ordered Sn0.1Si0.4Ge0.5 (Imm2), +4.5% [100]/[001] shear strain by r2SCAN meta-GGA → mean nearest-neighbour (NN) spacing 2.415 angstrom, smallest first-neighbour distance of tin 2.528 angstrom, maximum first-shell Sn–neighbour separation r_max 2.577 angstrom
Ga2ScB3N6 (P-62m), on the lattice of Ga2AlB3N6 by HSE06+D3 → mean nearest-neighbour (NN) spacing 1.658 angstrom, average Sc-site bond length (3 nearest neighbors) 1.764 angstrom
ordered InAs0.375Sb0.625 (C222), cell parameters taken from In8P3Sb5 by r2SCAN meta-GGA → mean nearest-neighbour (NN) spacing 2.887 angstrom, average As-site bond length (4 nearest neighbors) 2.806 angstrom
ScFe6Ge4 (R-3m), spins 120° order by DFT (PBEsol) → mean nearest-neighbour (NN) spacing 2.443 angstrom
Cr (Im-3m), under biaxial strain of +1% in the (001) plane, other dimensions fixed by r2SCAN meta-GGA → mean nearest-neighbour (NN) spacing 2.459 angstrom, smallest first-neighbour distance of chromium 2.459 angstrom, maximum first-shell Cr–neighbour separation r_max 2.459 angstrom
Mn5Ga2C3 (R-3m), cell parameters taken from Ti5Ga2C3 by DFT (PBEsol) → mean nearest-neighbour (NN) spacing 2.201 angstrom, mean first-shell distance at the Mn site 2.052 angstrom
HfNb2P (Cmcm), +4.5% biaxial strain in the (001) plane, other dimensions held by r2SCAN meta-GGA → mean nearest-neighbour (NN) spacing 2.664 angstrom, smallest first-neighbour distance of niobium 2.598 angstrom, maximum first-shell Nb–neighbour separation r_max 3.271 angstrom
NiF3 (Pm-3m), cell parameters taken from TiF3 by DFT (PBEsol) → mean nearest-neighbour (NN) spacing 1.952 angstrom, average Ni-site bond length (6 nearest neighbors) 1.952 angstrom
Mg2Au5P2 (P4/mmm), cell parameters taken from Mg2Pd5P2 by r2SCAN meta-GGA → mean nearest-neighbour (NN) spacing 2.463 angstrom, mean first-shell distance at the Au site 2.694 angstrom
MnCo2Si (Fm-3m), on the lattice of MnRh2Si by r2SCAN meta-GGA → mean nearest-neighbour (NN) spacing 2.578 angstrom, average Co-site bond length (8 nearest neighbors) 2.578 angstrom
Sr2CaBi2 (Cmc21), +3% biaxial strain in the (001) plane, other dimensions held by DFT (PBEsol) → mean nearest-neighbour (NN) spacing 3.299 angstrom, smallest first-neighbour distance of bismuth 3.109 angstrom, maximum first-shell Bi–neighbour separation r_max 3.894 angstrom
C2H8ClNOGe (P-1), on the lattice of C2H8ClNOSi by r2SCAN+D3(BJ) → mean nearest-neighbour (NN) spacing 1.314 angstrom, average Ge-site bond length (2 nearest neighbors) 1.508 angstrom
Hg5S2Se2Te (C2/m), cell parameters taken from Pb5S2Se2Te by r2SCAN meta-GGA (remark: doubtful: a control may not isolate what it is meant to, or may not be quite as described) → mean nearest-neighbour (NN) spacing 2.629 angstrom
V2NbB4 (Immm), cell parameters taken from Zr2NbB4 by DFT (PBEsol) → mean nearest-neighbour (NN) spacing 2.101 angstrom, average V-site bond length (6 nearest neighbors) 2.415 angstrom
PbSiC2 (R3m), on the lattice of GeSiC2 by r2SCAN+rVV10 → mean nearest-neighbour (NN) spacing 1.897 angstrom, mean first-shell distance at the Pb site 2.438 angstrom
SiC (P3m1), +2% uniaxial deformation along [1-100], cell otherwise fixed by HSE06 hybrid DFT → mean nearest-neighbour (NN) spacing 1.890 angstrom, smallest first-neighbour distance of carbon 1.889 angstrom, maximum first-shell C–neighbour separation r_max 1.907 angstrom
Ge3Si4C3 (R3m), +4.5% uniaxial deformation along [11-20], cell otherwise fixed by r2SCAN meta-GGA → mean nearest-neighbour (NN) spacing 1.997 angstrom, smallest first-neighbour distance of silicon 1.893 angstrom, maximum first-shell Si–neighbour separation r_max 2.418 angstrom
Ga2Al3NP4 (R3m), cell parameters taken from Ga2Al3NAs4 by r2SCAN meta-GGA → mean nearest-neighbour (NN) spacing 2.284 angstrom, average P-site bond length (4 nearest neighbors) 2.400 angstrom
CrRh12Zn3 (P4/mmm), cell parameters taken from CrPt12Zn3 by DFT (PBEsol) → mean nearest-neighbour (NN) spacing 2.713 angstrom, average Rh-site bond length (12 nearest neighbors) 2.736 angstrom
IrCo5 (P-62m), +1.2% [1-100]/[0001] shear strain by DFT (PBEsol) → mean nearest-neighbour (NN) spacing 2.472 angstrom, smallest first-neighbour distance of cobalt 2.466 angstrom, maximum first-shell Co–neighbour separation r_max 2.571 angstrom
NiAu (R-3m), cell parameters taken from PtAu by DFT (PBEsol) → mean nearest-neighbour (NN) spacing 2.808 angstrom, average Ni-site bond length (12 nearest neighbors) 2.824 angstrom
In2ScAl2N5 (I-4m2), cell parameters taken from In2GaAl2N5 by r2SCAN meta-GGA → mean nearest-neighbour (NN) spacing 1.976 angstrom, average Sc-site bond length (4 nearest neighbors) 2.059 angstrom
Cd4SnO5 (I4), cell parameters taken from Cd4ZnO5 by r2SCAN meta-GGA → mean nearest-neighbour (NN) spacing 2.220 angstrom, average Sn-site bond length (5 nearest neighbors) 2.283 angstrom
Mg2Gd3Cd (Cmmm), cell parameters taken from Mg2Gd3In by DFT (PBEsol) → mean nearest-neighbour (NN) spacing 3.236 angstrom, average Cd-site bond length (8 nearest neighbors) 3.235 angstrom
HfPdPb (Pnma), cell parameters taken from HfCuPb by r2SCAN meta-GGA → mean nearest-neighbour (NN) spacing 2.679 angstrom, average Pd-site bond length (9 nearest neighbors) 2.838 angstrom
face-centered cubic Au, +2.4% uniaxial deformation along [110], cell otherwise fixed by r2SCAN meta-GGA → mean nearest-neighbour (NN) spacing 2.918 angstrom, smallest first-neighbour distance of gold 2.918 angstrom, maximum first-shell Au–neighbour separation r_max 2.988 angstrom
AlSb2Se (P-1), cell parameters taken from InSb2Se by DFT (PBEsol) → mean nearest-neighbour (NN) spacing 2.614 angstrom, average Al-site bond length (4 nearest neighbors) 2.560 angstrom
Ba3BiAs4 (Immm), +2.25% uniaxial deformation along [001], cell otherwise fixed by r2SCAN meta-GGA → mean nearest-neighbour (NN) spacing 2.882 angstrom, smallest first-neighbour distance of arsenic 2.456 angstrom, maximum first-shell As–neighbour separation r_max 2.456 angstrom
SrVB4 (P6/mmm), on the lattice of SrTiB4 by r2SCAN meta-GGA → mean nearest-neighbour (NN) spacing 2.092 angstrom, average V-site bond length (12 nearest neighbors) 2.360 angstrom
Mg6SeS2Te3 (P31m), under biaxial strain of +1% in the (0001) plane, other dimensions fixed by HSE06 hybrid DFT → mean nearest-neighbour (NN) spacing 2.572 angstrom, smallest first-neighbour distance of tellurium 2.741 angstrom, maximum first-shell Te–neighbour separation r_max 2.818 angstrom
MoSi2-type Ti2Pd (I4/mmm), +1.5% shear strain between [100] and [001] by r2SCAN meta-GGA → mean nearest-neighbour (NN) spacing 2.718 angstrom, smallest first-neighbour distance of palladium 2.718 angstrom, maximum first-shell Pd–neighbour separation r_max 2.752 angstrom
CoNi2O4 (Fd-3m), cell parameters taken from CoFe2O4 by r2SCAN meta-GGA → mean nearest-neighbour (NN) spacing 2.003 angstrom, average Ni-site bond length (6 nearest neighbors) 2.018 angstrom